Simulation summary

compound  case  theory  remark  minimum Mn-Al distance from the solute [Å]  minimum Mn-Cu distance from the solute [Å]  minimum Mn-Ti distance from the solute [Å]  Hirshfeld magnetic moment of the Mn solute [μB]  volume of the Voronoi polyhedron around the Mn solute [Å^3]
Mn substituting for Cu at the coincidence interface of Al-terminated θ-CuAl2(001) with Ti(0001)  lowest-energy site, 1 solute atom per 1.08 nm², 3:15 coincidence of surface unit cells, 15° in-plane rotation, Ti strained by 0.1% and -3.6%  r2SCAN  an idealized interface, with no sites tried inside the Ti; the partner has distorted; the host has moments that may be an artifact; the interface was relaxed in a higher electronic state  2.60  2.66  2.77  3.13  14.8